- adatom of H on free-standing monolayer WS2 (2H) under 2% biaxial compression: dielectric-dependent range-separated hybrid r2SCAN (remark: the same atoms are lower as another defect; such values missed their lab check) transition level above valence band (+1/0) 1.44 eV, transition level below conduction band (+1/0) 1.68 eV, transition level relative to the vacuum level (+1/0) -4.92 eV
- 4H-SiC (P63mc), interstitial N next to interstitial O, in its lowest form at each charge: HSE06 (remark: not checked against measurements) transition level above valence band (+2/+1) 0.42 eV, pressure coefficient of the transition level's height above the valence band (+2/+1) 3 meV/GPa, pressure coefficient of the transition level's depth below the conduction band (+2/+1) 0 meV/GPa
- Se site substituted by OH in free-standing 2D 1T-PtSe$_2$: HSE06 (remark: such values missed their lab check) transition level above valence band (+1/0) 0.91 eV, transition level below conduction band (+1/0) 1.07 eV, transition level relative to the vacuum level (+1/0) -5.22 eV, transition level above valence band (0/-1) 1.60 eV, transition level below conduction band (0/-1) 0.38 eV, transition level relative to the vacuum level (0/-1) -4.54 eV
- monoclinic ZrO2 (P21/c), Li on Zr's site, in its lowest form at each charge: HSE06 (remark: a doubtful state; not checked against measurements) transition level above valence band (0/-1) 1.58 eV, pressure coefficient of the transition level's height above the valence band (0/-1) -13 meV/GPa, pressure coefficient of the transition level's depth below the conduction band (0/-1) 10 meV/GPa
- N substitutional at the S site of freestanding single-layer 1T-HfS$_2$: HSE06 (remark: a shallow level, mostly set by the cell's size; depends on the cell's size; such values missed their lab check) transition level above valence band (0/-1) 0.24 eV, transition level below conduction band (0/-1) 1.94 eV, transition level relative to the vacuum level (0/-1) -6.82 eV
- diamond cubic silicon (Fd$\bar{3}$m, #227), C–vacancy pair (V$_{Si}$–C$_{Si}$), total magnetic moment 0 μB for q = 0 and 1 μB for q = -1: DD-r2SCAN (remark: the spin is unsure; may be a broken-symmetry spin state) transition level above valence band (0/-1) 0.62 eV, transition level below conduction band (0/-1) 0.53 eV
- wurtzite gallium nitride (P6$_3$mc, #186), H replacing N (H$_{N}$): G0W0@r2SCAN + r2SCAN relaxation energies (remark: the host's gap may be too narrow; not converged with the cell's size; not checked against measurements) transition level above valence band (+2/0) 2.35 eV
- monoclinic hafnia (P2$_1$/c, #14), Ag replacing Hf (Ag$_{Hf}$), total magnetic moment 0 μB for q = -1 and 1 μB for q = -2: r²SCAN (remark: this method missed its lab check) transition level above valence band (-1/-2) 1.57 eV, transition level below conduction band (-1/-2) 3.01 eV
- single N-for-O substitution in amorphous-phase InGaZnO$_4$, at an O site originally bonded to Ga at 1.92 Å, Zn at 2.00 Å, Ga at 2.11 Å, In at 2.25 Å: HSE06 (remark: a learned potential made the glass; not checked against measurements, and a related check on crystals missed; one site in one model) transition level above valence band (+1/-1) 1.41 eV
- cubic diamond (carbon), Ni interstitial (Ni$_{i}$): G0W0@r2SCAN + r2SCAN relaxation energies (remark: a lower state may be missing; less sure for a partly filled d or f shell; the host's gap may be too narrow; not converged with the cell's size; not checked against measurements) transition level above valence band (+1/0) 0.79 eV
- orthorhombic ordered Hf$_{0.5}$Zr$_{0.5}$O$_2$ (Cmmm, #65), Cr interstitial (Cr$_{i}$): r2SCAN with HSE06 band edges (remark: a lower state may be missing; less sure for a partly filled d or f shell; an unsure finite-size correction; the host's gap may be too narrow) transition level above valence band (+4/+3) 0.97 eV, transition level below conduction band (+4/+3) 4.33 eV
- zinc-blende Si$_{0.5}$Ge$_{0.5}$, Cu replacing Si (Cu$_{Si}$), alloy with ordered site occupancies, energetically preferred defect structure taken separately for each charge: HSE06 (remark: the spin is unsure; not checked against measurements) transition level above valence band (-1/-2) 0.71 eV, pressure coefficient of the transition level's height above the valence band (-1/-2) 10 meV/GPa, pressure coefficient of the transition level's depth below the conduction band (-1/-2) -27 meV/GPa
- monoclinic gallium(III) oxide, O vacancy (V$_{O}$), O site in a shell of 4 Ga, mean radius 2.01 Å, charge states +2 and +1 with net moments of 0 μB and 1 μB respectively, the +1 state being metastable: HSE06 (remark: one charge is never the lowest (negative U)) transition level above valence band (+2/+1) 3.90 eV, transition level below conduction band (+2/+1) 0.31 eV
- rutile magnesium fluoride, Sc replacing Mg (Sc$_{Mg}$): DD-RSH-CAM (remark: less sure for a partly filled d or f shell; a charge may not be stable; the host's gap may be too wide; this method missed its lab check) transition level above valence band (0/-1) 14.17 eV, transition level below conduction band (0/-1) 0.03 eV
- Zn substitutional at the Sn site of freestanding single-layer 1T-SnS$_2$: HSE06 (remark: one charge is never the lowest in HSE06 (negative U); such values missed their lab check) transition level above valence band (0/-1) 2.11 eV, transition level below conduction band (0/-1) 0.42 eV, transition level relative to the vacuum level (0/-1) -5.33 eV, transition level above valence band (-1/-2) 1.77 eV, transition level below conduction band (-1/-2) 0.75 eV, transition level relative to the vacuum level (-1/-2) -5.67 eV
- cubic Dy$_2$O$_3$ (dysprosia) (Ia$\bar{3}$, #206), H replacing O (H$_{O}$): DD-RSH-CAM (remark: the host's gap may be too wide; this method missed its lab check; 4f levels left out) transition level above valence band (+1/-1) 5.75 eV, transition level below conduction band (+1/-1) 0.98 eV